Computed values

BaRhPd₂Ga₄ [R-3m, no. 166] by r2SCAN+D3(BJ)+SOC -> electronic density of states near the Fermi level (within about 0.2 eV) 0.441 states/eV per atom
CaScCu2Ge2 [P-3m1] by HSE03 -> electronic density of states near the Fermi level (within about 0.2 eV) 0.359 states/eV per atom
Pt3Se4Te2 [R3] by r2SCAN+D3(BJ) -> cell length a 6.656 Å, unit-cell parameter c 15.52 Å
Ti₃Pt₅ [P4/mmm, no. 123], neutral Pt vacancy (V_Pt) (next to 5 Pt and 5 Ti), 32-atom supercell by LDA -> electronic density of states near the Fermi level (within about 0.4 eV) 0.671 states/eV per atom
orthorhombic platinum silicide, Zr substitutional on Pt (Zr_Pt), dopant: Zr, 25% by r2SCAN+SOC -> electronic density of states near the Fermi level (within about 0.4 eV) 0.433 states/eV per atom
Nb₂VAu(110) surface [P4/mmm, no. 123], 11.4 Å thick film by MGGAC (remark: doubtful) -> electronic density of states near the Fermi level (within about 0.2 eV) 0.873 states/eV per atom
Nb4Pd4SiGe3 [Pm] by PBEsol -> average volume per atom 15 Å3/atom
MnCl₂Br₂ [P-1, no. 2] by evGW0@r2SCAN -> calculated widest band gap in the vicinity of the Fermi level 2.030 eV, calculated E_LUMO − E_HOMO 2.030 eV
PbVAsO₆ [P312, no. 149] by PBEsol -> softest optical mode frequency at q = 0 (negative if unstable) -126.8 cm⁻¹
mercury chromite (HgCr₂O₄) [I4₁/amd, no. 141], neutral Hg vacancy (V_Hg), supercell size: 28 atoms, reference: pure elements by r²SCAN -> defect formation enthalpy ΔHf 1.7 eV
CdPb₃SSeTe₂ [Fmmm, no. 69] by MVS -> hole conductivity effective mass (directional harmonic mean) 0.126 m_0
antifluorite Na2Se [Fm-3m] by r²SCAN -> cell length a 6.778 Å [measured: a = 6.81 Å (fluorite, X-ray diffraction)]
Fe₃In [P6₃/mmc, no. 194], neutral Fe-on-In antisite defect (Fe_In), 24-atom supercell, In-rich conditions by PET-OMat-S (machine-learned potential) -> defect formation enthalpy ΔHf 0.8 eV
MgNi₂In₄ [R-3m, no. 166] by r2SCAN+rVV10 -> calculated energy band gap 0.0 eV
hexagonal C40 titanium disilicide(0001) surface, 6.5 Å thick film by PBEsol -> E_surf 2.1 J m-2
ZrNiBi [Cmcm, no. 63], two-dimensional crystal, 2-layer stack by r2SCAN+rVV10 -> E_vac − EF 4.3 eV
LaZrNi4Ga2 [P-6m2] by PET-OMat-S (machine-learned potential) -> G_Hill 38.15 GPa, Young's modulus (Voigt–Reuss–Hill average) 102.0 GPa, second-order elastic constant C11 188.8 GPa, second-order elastic constant C12 90.49 GPa, second-order elastic constant C13 68.30 GPa, second-order elastic constant C33 129.7 GPa
L12 Ni₃Ge [Pm-3m, no. 221], Zn substitutional on Ge (Zn_Ge), sublattice concentration 1/8 by BEEF-vdW -> electronic density of states near the Fermi level (within about 0.4 eV) 0.940 states/eV per atom
EuC2 [I4/mmm], (100) surface, 3.8 Å film by PBEsol -> total magnetic moment per atom 2.3 μ_B/atom
Cr3Si-type Mo₃Al by r²SCAN -> cell length a 4.949 Å [measured: a = 4.95 Å (A15)]
MnAu₈Cu₂, (110)-oriented slab, slab thickness of about 8 Å, indexed in the ordered cell, Au atoms nearest the surface replaced with Hg by PBEsol+DMFT -> highest long-lived on-site d-electron moment in the paramagnetic (PM) phase 3.889 μB, largest instantaneous d-electron local moment 3.964 μB
HfTaNb2S8, Te substituting for S (next to 2 Nb and 1 Ta) in a sheet, 1 in 24 by r²SCAN -> substitution energy E_sub 1.1 eV
LuYO₄(010) surface [Cm, no. 8], 3.6 Å thick film by r²SCAN -> ionization potential (IP) 5.0 eV
SrPdAl₃(100) surface [I4mm, no. 107], 6.5 Å thick film by optB86b-vdW -> E_vac − EF 3.6 eV